Simulation summary

Task: estimate the r²SCAN+SOC result for the (101) facet of V6Ga2C [I4/mmm] (17.6 Å thin film) (remark: doubtful: it includes the strain energy of another functional's geometry).
Answer: surface energy 2.5 J/m2

Q: What does r²SCAN give for a neutral vacancy on the titanium sublattice (VTi) in TiTa5C3 [R3] (36 atoms/cell)?
A: The density of states within about 0.4 eV of the Fermi level is 0.452 states/eV per atom.

Task: estimate the PBEsol result for La2IrRhAu [Pm].
Answer: density of states within about 0.4 eV of the Fermi level 0.614 states/eV per atom, shear modulus (Hill average) 23.35 GPa, Young's modulus (Hill average) 64.68 GPa, energy of mixing from La2Rh2Au and La2Ir2Au in the Cmmm structure 1.542 meV/atom, Poisson's ratio (Hill average) 0.385 and longitudinal speed of sound in a polycrystal 3.312 km/s

Q: What does r²SCAN give for Ru substituting for Mg (4-fold site) in Mg3BN3 [P63/mmc] (1 in 18) (remark: doubtful)?
A: The largest spin moment on one atom is 2.356 μB.